Simulation summary

r²SCAN+rVV10 predicts that the etch step (*O)3SiF + HF(g) + H2O(g) → (*O)2SiF2 + *OH + H2O(g) (HF breaking the Si-O back bond, with H2O as the proton's relay) on a-SiO2 with 4.1 OH/nm² (starting geometry around one Si atom: Si-F bond of 1.59 Å, Si-O bonds of 1.60, 1.62 and 1.63 Å, in a cell of 1.45 nm²) (remark: this method missed its lab check on barriers; a higher saddle may lie on the way; one patch of a glass that a learned potential made; one site of one small amorphous model; the reference surface relaxed to a lower form; the surface is metastable, as it has a lower form) has a forward activation barrier starting from the adsorbed reactant of 0.65 eV, an E_TS relative to the separated reactants of -0.70 eV and an E_a,rev (from the adsorbed products) of 1.06 eV.

HSE06-D3(BJ)//r²SCAN+rVV10 with a CCSD(T) cluster correction gives the reaction Si2H6(g) + H* → Si2H5* + H2(g) (exchange with a surface group; the molecule's Si atom gives one of its own H atoms to the leaving group, and takes the surface's) at a surface Si atom on H/Si(111) (1.15 nm² supercell) (remark: not checked against measurements) an E(TS) − E(adsorbed reactants) of 2.34 eV, an energy of the transition state with respect to the infinitely separated reactants of 2.05 eV, an E_a,rev (from adsorbed products) of 2.45 eV and an effective activation barrier E_eff (maximum height of any state above any preceding state, desorption included) of 2.34 eV.